DFT results

Ba2Nb2O7 (space group C2/m) was studied in rSCAN, where its calculated band gap equals 4.77 eV.

Cd4ZnTe5 (space group R3m) was studied in r2SCAN, where its volume per atom equals 33.9 A^3/atom.

CdSc2O (space group R3m) (constrained to the MgSc2O lattice) was studied in LDA, where its density of states within about 0.2 eV of the Fermi energy equals 0.668 states/eV per atom and its mean Fermi speed equals 2.643 10⁵ m/s.

Within HSE06, La3AuS6 (space group P-1) ((001)-plane biaxial strain: -3.6%, cell clamped out of plane) (remark: without LO-TO splitting) is found to have an ω_max(Γ) of 385 cm⁻¹.